Relaxed structures from a DFT study of a regular C-O bond near the interface of SiO2 on 4H-SiC(1-100)

They can include metastable forms and reference structures, such as a clean host or a free molecule. Learned potentials proposed many of the starting structures, and made any amorphous part.

A reaction's end (C80H6O70Si112), relaxed in r2SCAN:
268
Lattice="12.3112 0 0 0 10.0772 0 -0.1149 0.7693 25.09" pbc="T T T"
Si 7.613 5.162 0.185
Si 4.515 5.275 0.177
C 7.751 7.067 0.201
C 1.471 7.169 0.234
C 4.589 7.187 0.159
H 3.014 10.021 0.175
Si 1.463 5.278 0.305
Si 10.732 5.134 0.355
C 10.73 7.027 0.381
Si 6.077 2.688 1.139
Si 3.011 2.775 1.118
C 9.135 4.533 1.135
C 6.061 4.572 1.052
Si 3.036 7.754 1.129
Si 6.147 7.768 1.052
Si 12.278 2.639 1.158
Si 9.164 2.689 1.232
C 12.285 4.525 1.173
C 3.018 4.668 1.183
Si 12.267 7.749 1.189
Si 9.197 7.752 1.201
C 3.022 9.622 1.199
C 9.171 9.646 1.185
C 12.216 9.627 1.195
C 6.147 9.65 1.162
Si 1.479 0.186 2.043
Si 4.571 0.196 2.023
C 1.511 2.078 2.031
C 4.532 2.095 2.007
Si 7.642 0.183 2.094
Si 10.704 0.177 2.098
C 7.61 2.079 2.073
C 10.725 2.072 2.075
Si 3.022 5.242 2.947
Si 6.088 5.211 2.875
Si 9.157 5.203 2.92
Si 12.263 5.191 2.949
C 3.03 7.13 2.919
C 6.127 7.11 2.853
C 12.266 7.092 2.949
C 9.184 7.101 2.953
Si 1.492 2.697 3.817
Si 4.545 2.702 3.801
Si 7.621 2.698 3.833
Si 10.72 2.694 3.837
C 1.49 4.587 3.844
C 4.561 4.593 3.807
C 7.617 4.586 3.805
C 10.706 4.581 3.818
Si 1.491 7.738 3.828
Si 4.579 7.744 3.783
Si 7.638 7.728 3.815
Si 10.725 7.723 3.84
C 1.477 9.626 3.824
C 4.569 9.633 3.807
C 7.64 9.616 3.851
C 10.713 9.612 3.857
Si 3.023 0.175 4.704
Si 6.093 0.178 4.715
Si 9.175 0.172 4.733
Si 12.257 0.175 4.725
C 3.02 2.072 4.708
C 6.079 2.073 4.704
C 9.171 2.07 4.711
C 12.262 2.072 4.715
Si 1.478 5.216 5.619
Si 4.557 5.218 5.586
Si 7.624 5.216 5.588
Si 10.708 5.214 5.598
C 1.484 7.111 5.612
C 4.568 7.115 5.574
C 7.633 7.109 5.594
C 10.717 7.106 5.614
Si 3.011 2.696 6.483
Si 6.079 2.694 6.477
Si 9.17 2.696 6.48
Si 12.251 2.695 6.49
C 3.022 4.587 6.501
C 6.084 4.582 6.473
C 9.169 4.585 6.479
C 12.24 4.585 6.5
Si 3.03 7.732 6.487
Si 6.098 7.736 6.481
Si 9.174 7.733 6.492
Si 12.252 7.732 6.506
C 3.016 9.62 6.485
C 6.092 9.624 6.489
C 9.177 9.621 6.503
C 12.253 9.621 6.502
C 1.476 2.07 7.38
C 4.539 2.069 7.368
C 7.626 2.07 7.351
C 10.708 2.075 7.371
Si 1.48 10.252 7.385
Si 4.55 10.25 7.373
Si 7.635 10.253 7.373
Si 10.716 10.254 7.389
Si 6.081 5.213 8.243
Si 3.02 5.212 8.29
Si 9.168 5.218 8.259
Si 12.23 5.214 8.284
C 3.031 7.106 8.277
C 6.103 7.107 8.256
C 9.173 7.11 8.269
C 12.243 7.107 8.292
Si 4.53 2.693 9.137
Si 7.621 2.697 9.116
Si 10.697 2.701 9.146
C 7.618 4.585 9.101
C 4.551 9.61 9.144
C 7.641 9.622 9.146
Si 1.459 2.684 9.158
C 1.456 4.575 9.159
C 4.568 4.583 9.185
C 10.686 4.593 9.199
Si 1.485 7.732 9.159
Si 4.582 7.724 9.163
Si 7.638 7.738 9.157
Si 10.696 7.734 9.182
C 1.473 9.619 9.167
C 10.717 9.621 9.168
C 6.072 2.057 9.962
C 9.155 2.07 10.001
C 12.224 2.078 10.04
Si 6.091 10.251 10.004
Si 9.18 10.262 10.039
C 2.992 2.046 10.055
Si 3.019 10.223 10.052
Si 12.246 10.252 10.073
Si 7.612 5.226 10.849
Si 1.454 5.217 10.924
C 1.494 7.111 10.935
C 7.648 7.121 10.942
Si 4.616 5.207 10.998
Si 10.677 5.245 11.006
C 4.627 7.105 10.96
C 10.681 7.134 10.994
Si 6.06 2.669 11.704
Si 3.001 2.698 11.817
Si 9.174 2.674 11.77
Si 12.199 2.713 11.815
C 3.005 4.575 11.763
C 9.086 4.555 11.778
Si 3.07 7.685 11.808
Si 12.254 7.746 11.8
Si 6.15 7.79 11.85
C 3.035 9.571 11.838
C 6.107 9.659 11.769
C 9.188 9.677 11.825
C 6.18 4.541 11.866
C 12.216 4.62 11.912
Si 9.145 7.805 11.874
C 12.254 9.602 11.875
C 7.593 2.107 12.604
C 1.413 2.039 12.679
C 4.567 2.078 12.668
C 10.684 2.059 12.675
Si 1.506 10.198 12.721
Si 4.579 10.259 12.693
Si 7.625 10.323 12.658
Si 10.725 10.267 12.783
O 8.67 4.966 13.15
O 3.207 6.891 13.262
O -0.053 7.08 13.305
Si 7.135 4.445 13.54
Si 2.979 5.287 13.454
O 6.378 7.492 13.482
O 8.963 7.57 13.512
Si 0.028 5.485 13.6
H 10.67 2.48 13.688
O 7.342 2.829 13.854
O 0.985 2.473 14.04
H 4.634 9.765 14.083
H 1.25 3.406 14.176
O 1.52 5.104 14.162
O 1.644 9.659 14.243
O 7.595 9.739 14.181
O 3.949 4.336 14.319
Si 7.653 8.113 14.344
O 10.81 9.784 14.35
Si 4.272 2.705 14.374
H 2.164 1.901 14.857
O 6.516 5.05 14.871
O 11.38 5.148 14.852
O 3.119 1.796 15.046
O 5.292 2.595 15.614
O 2.837 7.724 15.74
Si 1.758 8.953 15.698
O 7.678 7.869 15.939
Si 11.21 9.415 15.885
O 0.228 8.471 15.994
Si 11.477 4.747 16.424
O 11.105 3.174 16.502
Si 6.252 5.25 16.466
O 5.239 6.53 16.488
O 11.605 0.669 16.692
O 9.972 8.746 16.652
Si 4.07 7.585 16.812
O 2.263 10.03 16.811
Si 4.552 3.001 17.021
O 3.157 3.857 17.025
O 0.668 4.938 17.046
O 7.769 5.302 16.964
O 4.676 9.103 17.005
O 10.399 5.563 17.294
Si 8.517 8.395 17.26
Si 11.821 2.054 17.425
O 5.625 4.13 17.486
O 1.073 2.432 17.612
Si 3.647 10.212 17.662
O 4.288 1.615 17.823
Si 1.728 3.912 17.758
Si 8.942 5.582 18.004
O 7.774 9.664 17.994
O 3.338 7.185 18.207
O 8.68 7.172 18.354
O 11.179 2.1 18.897
O 8.876 4.398 19.125
O 3.33 9.689 19.17
O 1.948 4.291 19.319
Si 3.403 8.106 19.541
Si 8.04 10.233 19.524
O 9.618 9.833 19.631
O 7.912 1.816 19.789
O 4.861 7.816 20.165
Si 8.594 3.278 20.297
O 11.725 8.193 20.322
O 2.122 7.738 20.431
Si 11.355 2.177 20.501
O 7.054 9.347 20.517
Si 10.706 9.403 20.746
Si 1.296 4.351 20.799
O 0.499 5.768 20.938
O 9.973 2.834 21.025
O 0.27 3.112 20.968
Si 0.662 7.382 21.016
O 11.569 0.669 21.068
Si 6.145 8.093 21.095
O 6.964 6.695 21.25
O 7.829 4.191 21.437
O 2.484 4.165 21.92
O 9.713 8.98 21.943
Si 7.825 5.656 22.164
O 9.266 6.431 22.357
O 0.633 7.87 22.549
O 5.508 8.343 22.558
Si 9.399 7.899 23.069
O 2.924 8.955 23.117
Si 2.743 4.506 23.479
Si 1.389 8.773 23.637
Si 4.461 8.924 23.62
O 7.319 5.467 23.708
O 0.743 10.283 23.682
O 4.936 10.496 23.745
O 4.088 5.421 23.756
O 7.622 0.892 23.863
O 10.469 0.861 23.894
O 1.446 5.406 23.895
O 8.018 8.245 23.905
H 10.67 5.484 24.036
O 10.672 8.125 24.055
Si 11.962 1.021 24.564
Si 6.147 1.115 24.558
Si 9.046 1.197 24.606
O 2.849 3.257 24.558
O 5.938 2.725 24.749
O -0.111 2.641 24.768
O 9.056 2.82 24.82

A reaction's end (C80H6O70Si112), relaxed in HSE06:
268
Lattice="12.3112 0 0 0 10.0772 0 -0.1149 0.7693 25.09" pbc="T T T"
Si 7.626 5.16 0.197
Si 4.533 5.269 0.179
C 7.769 7.063 0.219
C 1.499 7.172 0.25
C 4.616 7.184 0.164
H 3.045 10.016 0.183
Si 1.486 5.283 0.324
Si 10.756 5.134 0.364
C 10.749 7.027 0.378
Si 6.105 2.682 1.148
Si 3.035 2.775 1.123
C 9.158 4.53 1.135
C 6.079 4.566 1.061
Si 3.066 7.751 1.139
Si 6.173 7.761 1.067
Si 12.304 2.637 1.166
Si 9.193 2.686 1.235
C -0.003 4.524 1.184
C 3.042 4.668 1.19
Si 9.222 7.746 1.213
Si 12.289 7.749 1.192
C 3.052 9.619 1.206
C 6.177 9.645 1.173
C 9.2 9.641 1.195
C 12.244 9.627 1.207
Si 1.509 0.183 2.048
Si 4.601 0.192 2.028
C 1.539 2.076 2.033
C 4.557 2.091 2.006
Si 7.673 0.179 2.099
Si 10.732 0.175 2.104
C 7.642 2.075 2.074
C 10.752 2.069 2.077
Si 6.118 5.206 2.879
Si 9.189 5.2 2.92
C 3.063 7.127 2.925
C 6.158 7.105 2.862
C 12.295 7.089 2.949
Si 3.054 5.24 2.952
Si 12.292 5.189 2.953
C 9.218 7.096 2.959
Si 1.523 2.695 3.814
Si 4.578 2.698 3.796
Si 7.661 2.695 3.829
Si 10.752 2.692 3.834
C 1.52 4.585 3.844
C 4.593 4.589 3.807
C 7.653 4.583 3.803
C 10.736 4.579 3.817
Si 1.523 7.735 3.827
Si 4.613 7.741 3.786
Si 7.673 7.723 3.816
Si 10.758 7.72 3.841
C 1.51 9.623 3.825
C 4.604 9.629 3.807
C 7.678 9.612 3.852
C 10.746 9.608 3.858
Si -0.021 0.173 4.721
Si 3.056 0.172 4.697
Si 6.132 0.175 4.706
Si 9.214 0.17 4.733
C -0.019 2.07 4.707
C 3.052 2.068 4.696
C 6.12 2.068 4.683
C 9.211 2.067 4.712
Si 1.514 5.214 5.615
Si 4.596 5.215 5.582
Si 7.668 5.214 5.584
Si 10.746 5.213 5.594
C 1.52 7.108 5.608
C 4.606 7.111 5.572
C 7.677 7.105 5.591
C 10.756 7.103 5.611
Si 6.132 2.692 6.446
Si -0.025 2.694 6.478
Si 3.05 2.693 6.464
Si 9.221 2.693 6.483
C 3.059 4.583 6.493
C 6.128 4.579 6.458
C 9.214 4.583 6.477
C 12.277 4.584 6.494
Si -0.022 7.729 6.501
Si 3.067 7.729 6.48
Si 6.141 7.732 6.47
Si 9.218 7.731 6.488
C -0.021 9.617 6.494
C 3.054 9.618 6.475
C 6.139 9.619 6.475
C 9.223 9.619 6.499
C 4.597 2.064 7.311
C 7.673 2.066 7.332
Si 4.597 10.247 7.345
C 1.505 2.067 7.35
C 10.762 2.075 7.388
Si 1.515 10.25 7.369
Si 7.68 10.251 7.358
Si 10.761 10.254 7.389
Si 6.13 5.212 8.224
C 6.152 7.103 8.238
Si 3.059 5.21 8.278
Si 9.22 5.216 8.255
Si 12.269 5.212 8.277
C -0.03 7.105 8.284
C 3.07 7.104 8.265
C 9.222 7.108 8.264
Si 1.496 2.684 9.118
Si 4.606 2.692 9.057
Si 7.676 2.695 9.092
C 1.494 4.574 9.147
C 7.665 4.582 9.081
Si 1.521 7.729 9.147
Si 4.63 7.717 9.136
Si 7.684 7.735 9.141
C 1.51 9.616 9.147
C 4.605 9.601 9.11
C 7.69 9.618 9.127
Si 10.767 2.7 9.177
C 4.617 4.581 9.157
C 10.737 4.592 9.207
Si 10.741 7.734 9.181
C 10.768 9.624 9.166
C 3.069 2.031 9.887
C 6.127 2.055 9.922
C 9.201 2.065 9.988
Si 3.071 10.212 9.995
Si 6.14 10.25 9.97
Si 9.225 10.26 10.024
C 0.001 2.087 10.106
Si -0.013 10.259 10.075
Si 7.658 5.224 10.826
Si 1.48 5.22 10.917
C 1.525 7.11 10.921
C 4.674 7.099 10.924
C 7.689 7.12 10.923
Si 4.657 5.207 10.966
Si 10.725 5.241 11.016
C 10.72 7.135 10.992
Si 3.069 2.69 11.575
Si 6.103 2.668 11.663
C 3.04 4.572 11.725
C 6.151 9.663 11.735
Si 9.216 2.673 11.751
C 6.22 4.538 11.832
C 9.125 4.552 11.765
Si -0.018 7.741 11.807
Si 3.116 7.676 11.764
Si 6.186 7.792 11.817
C 3.088 9.549 11.781
C 9.226 9.678 11.811
Si 0 2.743 11.936
C -0.048 4.637 11.943
Si 9.178 7.805 11.863
C -0.011 9.609 11.87
C 4.566 2.08 12.534
C 1.664 2.024 12.607
C 7.621 2.112 12.6
Si 4.612 10.268 12.62
Si 7.659 10.325 12.637
C 10.728 2.063 12.658
Si 1.581 10.202 12.663
Si 10.759 10.277 12.759
O 8.703 4.927 13.12
O 3.261 6.905 13.22
O -0.038 7.088 13.308
Si 2.977 5.313 13.43
O 6.389 7.506 13.449
Si 7.163 4.433 13.499
O 8.968 7.566 13.495
H 10.63 2.477 13.666
Si 0.061 5.491 13.655
O 7.32 2.818 13.839
O 2.266 2.459 13.87
H 4.645 9.842 14.034
Si 3.891 2.777 14.074
O 1.559 5.19 14.187
O 1.702 9.739 14.212
O 7.614 9.737 14.156
O 4.031 4.405 14.282
Si 7.658 8.113 14.321
O 10.805 9.827 14.34
H 1.062 2.656 14.771
O 6.635 5.093 14.841
O 11.341 5.215 14.87
O 0.11 2.771 14.955
H 12.077 1.891 15.114
O 4.29 2.118 15.466
Si 1.742 9.059 15.674
O 2.755 7.787 15.757
O 7.65 7.873 15.919
Si 11.135 9.487 15.896
O 0.21 8.648 16.02
Si 11.272 4.784 16.435
Si 6.103 5.203 16.363
O 5.078 6.465 16.399
O 9.929 8.755 16.645
O 11.386 0.801 16.666
O 2.295 10.174 16.724
O 10.728 3.295 16.778
Si 3.984 7.565 16.81
Si 4.185 2.871 16.901
O 2.865 3.79 17.036
O 5.423 3.877 16.99
O 10.129 5.686 17.14
O 4.62 9.063 17.059
O 0.421 4.978 17.158
O 7.431 5.299 17.227
Si 8.466 8.418 17.251
Si 11.543 2.129 17.536
Si 3.6 10.187 17.699
O 0.787 2.48 17.788
Si 1.475 3.94 17.837
O 4.193 1.603 17.913
Si 8.775 5.618 18.022
O 7.755 9.716 17.969
O 3.288 7.129 18.209
O 8.565 7.218 18.365
O 10.947 2.006 19.013
O 8.871 4.436 19.154
O 3.193 9.623 19.161
O 1.826 4.347 19.363
Si 3.336 8.049 19.544
Si 8.001 10.252 19.515
O 9.557 9.796 19.663
O 7.892 1.835 19.794
O 4.803 7.812 20.163
Si 8.549 3.307 20.315
O 2.066 7.658 20.435
O 11.682 8.201 20.383
O 6.982 9.368 20.474
Si 11.243 2.172 20.588
Si 10.64 9.397 20.789
Si 1.206 4.354 20.856
O 0.185 3.105 20.985
O 0.404 5.762 21.035
O 9.89 2.876 21.124
Si 0.611 7.371 21.065
Si 6.101 8.108 21.073
O 11.473 0.669 21.153
O 6.933 6.722 21.25
O 7.744 4.219 21.426
O 2.421 4.151 21.944
O 9.643 8.97 21.975
Si 7.776 5.673 22.169
O 9.227 6.422 22.373
O 5.49 8.367 22.539
O 0.644 7.889 22.581
Si 9.365 7.881 23.094
O 2.941 8.973 23.138
Si 2.737 4.506 23.493
Si 4.477 8.935 23.632
O 7.292 5.483 23.719
Si 1.412 8.785 23.66
O 0.768 10.292 23.704
O 4.087 5.415 23.76
O 4.965 10.498 23.764
O 7.651 0.89 23.881
O 10.496 0.858 23.919
O 1.455 5.414 23.917
O 7.999 8.232 23.94
H 10.695 5.49 24.043
O 10.647 8.104 24.064
Si 11.986 1.025 24.582
Si 6.178 1.112 24.573
Si 9.073 1.196 24.622
O 2.86 3.26 24.567
O -0.088 2.642 24.779
O 5.969 2.719 24.761
O 9.085 2.816 24.827

A reaction's end (C80H6O70Si112), relaxed in HSE06:
268
Lattice="12.3112 0 0 0 10.0772 0 -0.1149 0.7693 25.09" pbc="T T T"
Si 7.61 5.157 0.195
Si 4.51 5.271 0.191
C 7.753 7.063 0.206
C 1.47 7.165 0.249
C 4.589 7.183 0.17
H 3.012 10.014 0.189
Si 1.46 5.275 0.323
Si 10.727 5.13 0.375
C 10.728 7.022 0.389
Si 3.007 2.772 1.129
C 9.13 4.528 1.149
C 6.057 4.567 1.061
Si 3.036 7.747 1.141
Si 6.149 7.76 1.063
Si 12.274 2.631 1.173
Si 6.074 2.681 1.153
Si 9.161 2.683 1.248
C 12.281 4.518 1.187
C 3.015 4.665 1.196
Si 9.195 7.743 1.216
Si 12.264 7.742 1.203
C 3.021 9.615 1.212
C 6.145 9.643 1.177
C 9.168 9.639 1.204
C 12.213 9.621 1.213
Si 4.569 0.19 2.035
C 1.51 2.072 2.041
C 4.527 2.089 2.015
Si 1.478 0.179 2.055
Si 7.639 0.177 2.107
Si 10.701 0.171 2.112
C 7.605 2.073 2.084
C 10.722 2.065 2.086
Si 6.085 5.205 2.882
Si 9.153 5.197 2.931
C 3.028 7.124 2.928
C 6.124 7.104 2.861
Si 3.019 5.237 2.958
Si 12.259 5.184 2.959
C 9.182 7.093 2.964
C 12.263 7.085 2.959
Si 1.489 2.691 3.823
Si 4.541 2.696 3.807
Si 7.616 2.692 3.841
Si 10.716 2.688 3.844
C 4.558 4.587 3.812
C 7.613 4.58 3.812
C 10.702 4.575 3.825
Si 1.489 7.732 3.835
Si 4.577 7.738 3.79
Si 7.634 7.721 3.822
Si 10.722 7.716 3.848
C 1.474 9.62 3.833
C 4.566 9.626 3.814
C 1.487 4.581 3.851
C 7.636 9.609 3.86
C 10.709 9.605 3.866
Si 3.02 0.169 4.708
Si 6.09 0.173 4.719
Si 9.172 0.167 4.738
Si 12.255 0.169 4.73
C 3.017 2.066 4.711
C 6.074 2.067 4.707
C 9.166 2.063 4.712
C 12.259 2.066 4.717
Si 1.475 5.211 5.623
Si 4.553 5.213 5.589
Si 7.619 5.211 5.592
Si 10.704 5.209 5.602
C 1.481 7.104 5.616
C 4.564 7.109 5.577
C 7.629 7.103 5.597
C 10.714 7.099 5.619
Si 3.007 2.691 6.482
Si 6.073 2.689 6.478
Si 9.164 2.69 6.477
Si 12.248 2.69 6.489
C 3.019 4.581 6.502
C 6.079 4.577 6.474
C 9.165 4.579 6.479
C 12.237 4.579 6.501
Si 3.027 7.726 6.489
Si 6.094 7.73 6.481
Si 9.17 7.727 6.491
Si 12.249 7.726 6.508
C 3.013 9.614 6.486
C 6.088 9.618 6.49
C 9.173 9.614 6.504
C 12.25 9.615 6.503
C 7.621 2.063 7.345
C 1.472 2.063 7.375
C 4.532 2.064 7.367
C 10.703 2.069 7.362
Si 1.476 10.246 7.383
Si 4.545 10.245 7.37
Si 7.63 10.248 7.37
Si 10.712 10.248 7.385
Si 6.076 5.208 8.241
Si 3.017 5.207 8.289
Si 9.164 5.213 8.255
Si 12.227 5.208 8.282
C 3.028 7.101 8.275
C 6.1 7.102 8.251
C 9.168 7.104 8.265
C 12.241 7.101 8.291
Si 1.455 2.68 9.149
Si 4.521 2.689 9.135
Si 7.613 2.693 9.105
Si 10.69 2.696 9.131
C 7.614 4.58 9.092
C 4.547 9.606 9.137
C 7.636 9.617 9.14
C 1.453 4.57 9.154
C 4.564 4.578 9.183
C 10.683 4.587 9.194
Si 1.482 7.726 9.157
Si 4.582 7.719 9.156
Si 7.634 7.732 9.15
Si 10.691 7.727 9.174
C 1.47 9.614 9.162
C 10.713 9.614 9.16
C 6.066 2.053 9.952
C 9.148 2.063 9.982
C 12.215 2.068 10.02
Si 3.015 10.221 10.042
Si 6.086 10.247 9.995
Si 9.176 10.257 10.025
C 2.981 2.043 10.054
Si 12.242 10.242 10.063
Si 7.611 5.221 10.838
Si 1.453 5.214 10.919
C 1.493 7.106 10.931
C 4.632 7.101 10.944
C 7.646 7.117 10.933
Si 4.612 5.203 10.992
Si 10.676 5.239 10.999
C 10.673 7.127 10.977
Si 6.051 2.667 11.691
Si 9.164 2.67 11.742
Si 2.978 2.701 11.817
Si 12.195 2.72 11.776
C 2.999 4.575 11.76
C 9.084 4.552 11.772
Si 3.078 7.68 11.792
Si 12.245 7.727 11.793
Si 6.15 7.79 11.841
C 3.039 9.566 11.821
C 6.102 9.661 11.76
C 9.184 9.674 11.811
C 6.18 4.538 11.853
C 12.221 4.615 11.899
Si 9.142 7.801 11.857
C 12.248 9.588 11.862
C 7.588 2.109 12.592
Si 7.62 10.325 12.64
C 1.38 2.015 12.661
C 4.554 2.085 12.654
C 10.681 2.056 12.65
Si 1.511 10.179 12.697
Si 4.572 10.268 12.679
Si 10.72 10.257 12.76
O 8.671 4.957 13.123
O 3.255 6.902 13.237
O 12.216 7.056 13.285
Si 7.139 4.44 13.521
Si 2.979 5.305 13.452
O 6.389 7.503 13.472
O 8.967 7.576 13.495
H 10.595 2.504 13.648
Si 0.063 5.462 13.603
O 7.351 2.826 13.827
O 0.961 2.52 13.983
H 4.624 9.783 14.072
O 1.548 5.203 14.171
O 1.65 9.663 14.226
O 7.601 9.745 14.162
H 0.171 2.041 14.255
O 3.987 4.373 14.294
Si 7.663 8.123 14.328
O 10.838 9.819 14.342
Si 4.265 2.744 14.353
H 2.139 2.127 14.826
O 11.403 5.123 14.848
O 6.541 5.046 14.859
O 3.069 1.895 15.014
O 5.282 2.583 15.588
O 2.859 7.734 15.729
Si 1.783 8.959 15.68
O 7.711 7.889 15.923
Si 11.238 9.425 15.874
O 0.251 8.482 15.98
Si 11.507 4.732 16.416
Si 6.262 5.247 16.448
O 11.155 3.153 16.486
O 5.249 6.525 16.48
O 9.996 8.784 16.649
O 11.665 0.684 16.657
Si 4.085 7.583 16.805
O 2.298 10.04 16.781
Si 4.562 2.993 17.002
O 7.771 5.317 16.957
O 4.697 9.095 17.001
O 3.175 3.853 17.05
O 0.68 4.932 17.068
Si 8.543 8.404 17.249
O 10.408 5.523 17.283
Si 11.852 2.049 17.439
O 5.644 4.115 17.453
Si 3.67 10.206 17.647
O 1.093 2.434 17.654
O 4.316 1.604 17.802
Si 1.746 3.916 17.778
Si 8.953 5.578 17.987
O 7.796 9.66 17.999
O 3.35 7.19 18.199
O 8.721 7.172 18.326
O 11.182 2.069 18.893
O 8.861 4.401 19.113
O 3.339 9.691 19.152
O 1.964 4.303 19.335
Si 3.405 8.112 19.531
Si 8.036 10.234 19.53
O 9.608 9.833 19.664
O 7.906 1.819 19.79
O 4.852 7.818 20.171
Si 8.583 3.287 20.288
O 11.728 8.21 20.346
O 2.116 7.758 20.413
Si 11.349 2.183 20.496
O 7.041 9.349 20.513
Si 1.298 4.361 20.806
Si 10.701 9.411 20.771
O 0.26 3.129 20.95
O 0.512 5.782 20.942
O 9.969 2.85 21.001
Si 0.67 7.395 21.022
O 11.554 0.684 21.084
Si 6.133 8.099 21.1
O 6.952 6.704 21.267
O 7.826 4.203 21.43
O 2.469 4.163 21.94
O 9.719 8.976 21.97
Si 7.816 5.66 22.172
O 9.254 6.433 22.369
O 0.655 7.872 22.556
O 5.495 8.358 22.558
Si 9.394 7.893 23.088
O 2.924 8.971 23.145
Si 2.735 4.505 23.498
Si 4.46 8.929 23.635
O 7.32 5.464 23.718
Si 1.391 8.774 23.655
O 0.733 10.276 23.703
O 4.078 5.418 23.772
O 4.942 10.495 23.764
O 7.623 0.89 23.887
O 10.465 0.856 23.922
O 1.441 5.403 23.915
O 8.019 8.235 23.93
H 10.659 5.485 24.054
O 10.663 8.104 24.078
Si 11.957 1.016 24.586
Si 6.149 1.112 24.578
Si 9.044 1.194 24.631
O 2.844 3.258 24.573
O -0.115 2.632 24.787
O 5.938 2.718 24.766
O 9.055 2.814 24.839
